DFT results

- Ir(001) on HfO2(100) (polar orthorhombic hafnia structure): r2SCAN+rVV10 (remark: this method failed a lab check: a work of adhesion's change between two substrates) separation work 1.97 J/m², work of adhesion W_ad (at most 2γ_metal) 1.97 J/m², contact angle 116 degrees
- tin dioxide (100) [P42/mnm]/magnesium antimonate (001) [P42/mnm] interface, fit 3: r2SCAN+rVV10 with HSE06 band edges VBM of SnO2 relative to MgSb2O6 0.236 eV, CBM of SnO2 relative to MgSb2O6 -0.183 eV
- beryllium/Cd2SeTe(001) Schottky contact: r2SCAN meta-GGA specific interface energy γ_i 1.57 J/m²
- Pm-3m NdCd(110) on P-3m1 CaCd2As2(0001): r2SCAN+rVV10 d_min (film–substrate) 2.78 angstrom, interface dipole (ID) -0.384 eV
- Hg-doped Cu at 700 K: r2SCAN meta-GGA ΔG_seg at grain boundaries -0.511 eV, segregation energy at the most favorable site -0.887 eV, ΔV per solute atom 9.76 Å³
- Ga2V6H [P-4m2]: r2SCAN meta-GGA ΔH_f -0.26 eV atom⁻¹
- scandium oxide (110) [Ia-3]/potassium hexachlorostannate (110) [Fm-3m] interface, fit 2: r2SCAN+rVV10 with HSE06 band edges VBM of Sc2O3 relative to K2SnCl6 1.56 eV, CBM of Sc2O3 relative to K2SnCl6 3.55 eV
- sodium hydride (100) [Fm-3m]/copper gallium diselenide (101) [I-42d] interface: r2SCAN+rVV10 with HSE06 band edges VBM of NaH relative to CuGaSe2 -0.994 eV, CBM of NaH relative to CuGaSe2 2.54 eV
- SiGe (84.375% Ge)/Si0.8125Ge0.0625Sn0.125 grown on Si0.15625Ge0.84375(001): HSE06 + spin-orbit coupling CBM of Si0.8125Ge0.0625Sn0.125 relative to Si0.15625Ge0.84375 -0.430 eV, VBM of Si0.15625Ge0.84375 relative to Si0.8125Ge0.0625Sn0.125 0.260 eV, calculated E_g(Si0.15625Ge0.84375) 0.903 eV
- selenium(10-10) [P3121] covered by ZrRu(110) [Pm-3m]: r2SCAN+rVV10 (remark: this method failed a lab check: work of separation) ideal work of separation (W_sep) 3.14 J/m²
- strontium cyanamide (01-12) [R-3m] covered by silicon(110) [Fd-3m], fit 2: r2SCAN+rVV10 ideal work of separation (W_sep) 0.913 J/m², d_min (film–substrate) 1.83 angstrom, interface dipole (ID) 3.59 eV
- Pnma GeSe(100) on F-43m ScPtSb(110): r2SCAN+rVV10 ideal work of separation (W_sep) 0.914 J/m², d_min (film–substrate) 2.47 angstrom, interface dipole (ID) 0.0582 eV
- vertical bismuth telluride/bismuth selenide heterostructure of monolayers: r2SCAN+rVV10 with HSE06 band edges (remark: this method failed a lab check: barrier for holes) VBM of Bi2Se3 relative to Bi2Te3 -0.560 eV
- MgSe2(100) [Pa-3] covered by trichromium silicide (100) [Pm-3n]: r2SCAN+rVV10 (remark: this method failed a lab check: work of separation) ideal work of separation (W_sep) 2.88 J/m²
- silver(001)/BaO-terminated barium zirconate (001) interface: r2SCAN+rVV10 metal–substrate distance 2.70 angstrom
- copper(001)/lanthanum oxyorthosilicate (100) interface: r2SCAN+rVV10 (remark: this method failed a lab check: a work of adhesion's change between two substrates) separation work 1.13 J/m², work of adhesion W_ad (at most 2γ_metal) 1.13 J/m², contact angle 116 degrees